DFT results

ordered Hg$_{0.25}$Zn$_{0.75}$S$_{0.25}$Te$_{0.75}$ (space group Amm2, #38) by MACE-MPA-0 (machine-learned potential) => polycrystalline shear modulus in the Voigt-Reuss-Hill approximation 18.66 GPa, Young's modulus (Voigt–Reuss–Hill average) 49.20 GPa, Poisson's ratio from the Hill-averaged bulk and shear moduli 0.318, polycrystalline longitudinal sound velocity 3.471 km/s, v$_{t}$ (polycrystal) 1.792 km/s, Debye temperature from elastic constants 194.4 K
potassium beryllium antimonide (KBe$_{4}$Sb$_{3}$) (space group P4/mmm, #123) by PBEsol => polycrystalline shear modulus in the Voigt-Reuss-Hill approximation 9.99 GPa, Young's modulus (Voigt–Reuss–Hill average) 27.38 GPa, c$_{11}$ 71.35 GPa, c$_{12}$ 24.53 GPa, c$_{13}$ 20.14 GPa, c$_{33}$ 51.27 GPa
ordered RbLiTe$_{0.75}$Se$_{0.25}$ (space group I4mm, #107) by PBEsol => polycrystalline shear modulus in the Voigt-Reuss-Hill approximation 11.83 GPa, Young's modulus (Voigt–Reuss–Hill average) 29.60 GPa, highest zone-center phonon frequency of the computed cell 336.6 1/cm, ΔE$_{mix}$ vs. P4/nmm RbLiTe and P4/nmm RbLiSe 7.692 meV/atom, Poisson's ratio from the Hill-averaged bulk and shear moduli 0.251, polycrystalline longitudinal sound velocity 3.046 km/s
Cd$_{4}$Hg$_{2}$SSe$_{4}$Te (space group Cm, #8) by PBEsol => polycrystalline shear modulus in the Voigt-Reuss-Hill approximation 14.39 GPa, Young's modulus (Voigt–Reuss–Hill average) 39.39 GPa, highest zone-center phonon frequency of the computed cell 254.5 1/cm, ΔE$_{mix}$ vs. Cm Cd$_{2}$HgSe$_{2}$Te and Cm Cd$_{2}$HgSe$_{2}$S 4.434 meV/atom, Poisson's ratio from the Hill-averaged bulk and shear moduli 0.368, polycrystalline longitudinal sound velocity 3.287 km/s
Ti$_{6}$Fe$_{4}$ZnIn intermetallic (space group I4/mmm, #139) by MACE-MPA-0 (machine-learned potential) => polycrystalline shear modulus in the Voigt-Reuss-Hill approximation 57.83 GPa, Young's modulus (Voigt–Reuss–Hill average) 150.4 GPa, highest zone-center phonon frequency of the computed cell 320.5 1/cm, ΔE$_{mix}$ vs. P4/mmm Ti$_{3}$Fe$_{2}$Zn and P4/mmm Ti$_{3}$Fe$_{2}$In -2.225 meV/atom, Poisson's ratio from the Hill-averaged bulk and shear moduli 0.301, polycrystalline longitudinal sound velocity 5.562 km/s
GaO$_{6}$PSr$_{2}$ (space group Fm$\bar{3}$m, #225) by PBEsol => polycrystalline shear modulus in the Voigt-Reuss-Hill approximation 122.0 GPa, Young's modulus (Voigt–Reuss–Hill average) 301.1 GPa, Poisson's ratio from the Hill-averaged bulk and shear moduli 0.234, polycrystalline longitudinal sound velocity 7.673 km/s, v$_{t}$ (polycrystal) 4.519 km/s
scandium calcium tin oxide (Sc$_{2}$CaSnO$_{6}$) (space group R3, #146) by MACE-MPA-0 (machine-learned potential) => polycrystalline shear modulus in the Voigt-Reuss-Hill approximation 68.74 GPa, Young's modulus (Voigt–Reuss–Hill average) 178.2 GPa, c$_{11}$ 257.4 GPa, c$_{12}$ 119.0 GPa, c$_{13}$ 88.73 GPa, c$_{33}$ 213.7 GPa
TiTaWAl intermetallic (space group P4mm, #99) by PET-OMat-S (machine-learned potential) => polycrystalline shear modulus in the Voigt-Reuss-Hill approximation 80.68 GPa, Young's modulus (Voigt–Reuss–Hill average) 208.3 GPa, c$_{11}$ 263.1 GPa, c$_{12}$ 135.0 GPa, c$_{13}$ 117.7 GPa, c$_{33}$ 233.7 GPa
Br$_{6}$STl$_{2}$ (space group Fm$\bar{3}$m, #225) by LC-ωPBE => polycrystalline shear modulus in the Voigt-Reuss-Hill approximation 8.56 GPa, Young's modulus (Voigt–Reuss–Hill average) 21.59 GPa, c$_{11}$ 23.89 GPa, c$_{12}$ 10.72 GPa, c$_{44}$ 10.20 GPa, highest zone-center phonon frequency of the computed cell 291.7 1/cm
ordered GaP$_{0.2}$As$_{0.6}$Sb$_{0.2}$ (space group R3m, #160) by GFN1-xTB (tight binding) => polycrystalline shear modulus in the Voigt-Reuss-Hill approximation 23.28 GPa, Young's modulus (Voigt–Reuss–Hill average) 61.59 GPa, c$_{11}$ 90.17 GPa, c$_{12}$ 49.29 GPa, c$_{13}$ 32.79 GPa, c$_{33}$ 111.1 GPa
zirconium niobium vanadium nitride (Zr$_{2}$Nb$_{2}$VN$_{5}$) (space group P3m1, #156) by PET-OMAD-S (machine-learned potential) => polycrystalline shear modulus in the Voigt-Reuss-Hill approximation 163.9 GPa, Young's modulus (Voigt–Reuss–Hill average) 409.6 GPa, c$_{11}$ 478.6 GPa, c$_{12}$ 147.3 GPa, c$_{13}$ 145.2 GPa, c$_{33}$ 639.7 GPa
CaCdAg4S4 (space group C2/m) by PET-OMAD-S+D3(BJ) (machine-learned potential) => polycrystalline shear modulus in the Voigt-Reuss-Hill approximation 19.93 GPa, Young's modulus (Voigt–Reuss–Hill average) 55.26 GPa, Poisson's ratio from the Hill-averaged bulk and shear moduli 0.386, polycrystalline longitudinal sound velocity 4.121 km/s, v$_{t}$ (polycrystal) 1.774 km/s, Debye temperature from elastic constants 224.9 K
iron germanide (Fe$_{5}$Ge) (space group Cmmm, #65) by PET-OMat-S (machine-learned potential) => polycrystalline shear modulus in the Voigt-Reuss-Hill approximation 63.13 GPa, Young's modulus (Voigt–Reuss–Hill average) 162.6 GPa, Poisson's ratio from the Hill-averaged bulk and shear moduli 0.288, polycrystalline longitudinal sound velocity 5.069 km/s, v$_{t}$ (polycrystal) 2.765 km/s, Debye temperature from elastic constants 403.4 K
Fe$_{8}$CoNi$_{3}$ intermetallic (space group C2/m, #12) by MEAM (force field) => polycrystalline shear modulus in the Voigt-Reuss-Hill approximation 58.07 GPa, Young's modulus (Voigt–Reuss–Hill average) 157.2 GPa, highest zone-center phonon frequency of the computed cell 287.9 1/cm, Poisson's ratio from the Hill-averaged bulk and shear moduli 0.353, polycrystalline longitudinal sound velocity 5.617 km/s, v$_{t}$ (polycrystal) 2.678 km/s
Ga$_{4}$Sb$_{2}$SeSn (space group I$\bar{4}$2m, #121) by PBEsol => polycrystalline shear modulus in the Voigt-Reuss-Hill approximation 27.74 GPa, Young's modulus (Voigt–Reuss–Hill average) 70.04 GPa, c$_{11}$ 74.90 GPa, c$_{12}$ 37.61 GPa, c$_{13}$ 35.86 GPa, c$_{33}$ 74.12 GPa
CrCo$_{5}$ intermetallic (space group Cmmm, #65) by PET-OMat-S (machine-learned potential) => polycrystalline shear modulus in the Voigt-Reuss-Hill approximation 111.9 GPa, Young's modulus (Voigt–Reuss–Hill average) 264.5 GPa, Poisson's ratio from the Hill-averaged bulk and shear moduli 0.182, polycrystalline longitudinal sound velocity 5.708 km/s, v$_{t}$ (polycrystal) 3.559 km/s, Debye temperature from elastic constants 527.2 K